DFT results

Within one-shot HSE06 on r²SCAN+rVV10 orbitals and geometries, a T-phase (P42/nmc) ZrO2 (110) film with 2 layers of metal ions and vacuum on both sides (orientation given for a 3.6 × 3.6 × 5.2 Å bulk cell, each surface carrying 2 adsorbed H2O per 26 Å²) (remark: the same calculation in r2SCAN+rVV10 missed its lab check) is found to have a surface energy σ (mean of both faces, relative to the crystal and free H2O at 0 K) of -0.10 J/m2.
a free-standing (010) film of 8 cation layers cut from polar orthorhombic (Pca21) HfO2 (polar axis c, with 2 H2O taken up on each face per 26 Å² cell) was studied in LDA on r²SCAN+rVV10 geometries (remark: the same calculation in r2SCAN+rVV10 missed its lab check), where its surface energy σ (mean of both faces, relative to the crystal and free H2O at 0 K) equals -0.50 J/m2 and its total-energy change on adsorption per H2O added to the pristine slab (negative if stabilizing) equals -2.159 eV.
Within one-shot HSE06 on r²SCAN+rVV10 orbitals and geometries, a Pca2_1 Hf0.5Zr0.5O2 (100) slab in vacuum (2 cation layers) (polar axis along c, alternating Hf and Zr planes, 2 H2O adsorbed per 26 Å² surface cell on each side) (remark: the same calculation in r2SCAN+rVV10 missed its lab check) is found to have a surface energy σ (mean of both faces, relative to the crystal and free H2O at 0 K) of 0.01 J/m2.